Q: What does SevenNet-l3i5 (machine-learned potential) give for SnSi3 (P-4m2) (fixed GeSi3 cell)?
A: The arithmetic mean of the Voigt and Reuss shear moduli is 26.63 GPa, the isotropic Young's modulus in the Voigt–Reuss–Hill (VRH) scheme is 73.50 GPa, the elastic stiffness coefficient c11 is 151.2 GPa, the elastic stiffness coefficient c12 is 79.84 GPa, the elastic stiffness coefficient c13 is 84.89 GPa and the elastic stiffness coefficient c33 is 121.3 GPa.

Task: estimate the PBEsol result for cubic perovskite TaKO3.
Answer: lowest zone-center optical phonon frequency (negative if imaginary) 83.00 1/cm

Task: estimate the r2SCAN+rVV10 result for GaInSe2 (P4/ncc).
Answer: DOS within ~0.4 eV of EF 0.115 states/eV per atom

Task: estimate the revPBE result for NiNbSi (F-43m).
Answer: DOS within ~0.2 eV of EF 0.971 states/eV per atom and average vF 3.013 10⁵ m/s